monoclinic Sc4Si5Ge3 (Cm, monoclinic); r2SCAN; mean distance from the Sc site to its 10 nearest neighbours: 2.852 Å